Calculations on the scandium manganese rhodium phosphide ScMn3Rh3P4 (P-6m2) with r²SCAN yield a nearest-neighbour Rh–P distance of 2.30 Å, a nearest-neighbour Mn–P distance of 2.50 Å and a nearest-neighbour Sc–P distance of 2.82 Å. Calculations on Au2I6Br (P-1) with r²SCAN+rVV10 yield a nearest-neighbour Au–I distance of 2.65 Å and a nearest-neighbour I–Br distance of 2.75 Å.